Compound	Symmetry	Theory	Remark	Relative energy vs. the Cc polymorph [meV atom⁻¹]
fluorite-type SiO2	Fm-3m	CHGNet 0.3.0 (machine-learned potential)	-	1176
zinc-blende SiGe	F-43m	Tersoff (force field)	-	1.50
SnSSe	I2_12_12_1	DFT (LDA)	doubtful: it includes the strain energy of another functional's geometry	1.26
Al2PAs	R3m	PBE+D3(BJ)	doubtful: it includes the strain energy of another functional's geometry	4.29
LiPSe2	C2/m	PBE+D3(BJ)	-	22.86